First-principles data

| Crystal | Space group | Case | Functional | Remark | Result |
|---|---|---|---|---|---|
| α-cristobalite SiO2(101) slab bearing 4.9 single silanols (≡Si-OH) per square nanometer of surface | - | band of the O-H stretch of weakly hydrogen-bonded OH2 bonded to Y (one mode per cell) at the reacting site after the step Y-O-H* + HfCl4 → Y-O-HfCl3* + HCl (earlier: YCp3 binds at O-H and loses Cp as CpH, then H2O replaces the grafted group's Cp with OH, releasing CpH (twice)), 1.6 nm² cell | r2SCAN+rVV10 | such values missed their lab check in r2SCAN+rVV10; one OH had gained or lost an atom beforehand, which the equation doesn't show; the product may have lower forms | harmonic vibrational frequency 3636 1/cm; harmonic frequency with H replaced by D 2629 1/cm |
| CuAu-I ordered InGaAs2 | P-4m2 | vacancy of As next to interstitial H, In and Ga in alternate (001) planes (the real alloy is mostly random), charge +2, C2v symmetry, local vibrational mode: the highest of 3, an asymmetric In-H-In stretch | HSE06 at r2SCAN's lattice | the structure may be metastable in r2SCAN; rough, as the stretch pulls hard on its neighbours | ω_harm (64-site cell, 1 k-point) 925 1/cm |
| amorphous InGaZnO4 with 6.9 OH/nm² | - | band of the skeletal bend at N bonded to two C and Si (mixed with the skeletal bend at Si bonded to two C, N and O; one mode per cell) at the reacting site before the step O-H* + O-SiMe2(NMe2)* → (O)2SiMe2* + HNMe2 (earlier: SiMe2(NMe2)2 binds at O-H and loses NMe2 as HNMe2), 1.2 nm² cell | PBEsol | such values missed their lab check in r2SCAN+rVV10; one small patch, and a learned potential made the glass | harmonic vibrational frequency 383 1/cm |
| Si(111)–OH at 100% coverage of the Si atop sites | - | band of the symmetric C-H stretch of CH3 bonded to Si (3 modes per cell) at the reacting site after the step O-H* + SiMe3(NMe2) → O-SiMe3* + HNMe2, 1.2 nm² cell | PBEsol | an idealized termination; the product may have lower forms | intensity-weighted average harmonic wavenumber 2938 1/cm |